compound & space group & system & method & result \\
\hline
B2 CoGa & Pm3̄m & (221)-oriented surface & r2SCAN meta-GGA & vacuum work function 4.60 eV \\
rocksalt AsZr & - & - & r2SCAN meta-GGA & line resistivity at 8 nm linewidth and 300 K (square cross-section, r2SCAN with any spin-orbit coupling correction) 47.2 μΩ-cm; Drude momentum relaxation time of electrons at 300 K in r2SCAN, with any spin-orbit coupling correction included 3.2 fs; ρph(77 K) from Ziman's formula (r2SCAN, with any SOC correction) 7.96 μΩ-cm; plasma energy ħω_p calculated with r2SCAN, including any SOC shift 6.12 eV; (1/ρ)(dρ/dT) of the phonon-limited resistivity at 300 K in r2SCAN with any SOC correction 0.348 % per K; resistivity anisotropy ρ_max/ρ_min (r2SCAN, with any spin-orbit correction) 1.00 \\
hafnium niobium carbide HfNbC₂ & R3̄m & (101̄4)-oriented surface & r2SCAN meta-GGA & surface energy per unit area 1.67 J/m2 \\
CdCu₂Se₂SnTe₂ & C2 & - & HSE06 hybrid DFT & V/N 27.6 Å^3/atom \\
PSbSnZn & Cc & - & r2SCAN meta-GGA & bulk modulus B 59 GPa \\
lead zirconium oxide PbZrO₃ & R3̄ & - & HSE06+D3 & ω_max(Γ) in HSE06 without LO-TO splitting 667 cm⁻¹; strongest IR line intensity normalized to the sum of all IR intensities, calculated with HSE06 40 %; HSE06 IIR of the most intense line 2436 km/mol per formula unit; summed intensity of all IR-active modes per unit volume with the HSE06 hybrid functional 75.24 km/mol per Å³; position of the strongest IR peak (HSE06) 381 cm⁻¹ \\
CFLaN₂ & Cmcm & - & AMSET without the carriers' screening of phonons (r²SCAN's bands fitted to HSE06's, with spin-orbit coupling) & μn at 900 K from AMSET 3 cm² V⁻¹ s⁻¹; n-type PF_max at 900 K calculated with AMSET 2.2 μW/(cm K²); Seebeck coefficient calculated with AMSET at 900 K and an electron concentration of 10¹⁹ cm⁻³ -399 μV/K; peak dimensionless figure of merit for electron carriers at 900 K with an assumed phonon thermal conductivity κph 0.17; second-best-axis μn at 900 K computed with AMSET 3 cm² V⁻¹ s⁻¹; 1/τ_POP (electrons, pure crystal, 900 K) 769.0 per ps \\
barium iridium oxide Ba₃Ir₂O₉ & R3̄m & gap: own, wavelength: 248, period: 100, width: 30, height: 150 & Meep, on r²SCAN & wire-grid polarizer extinction ratio at 248 nm 19.0 dB; optical transmission through the wire-grid polarizer (WGP) at 248 nm 53 % \\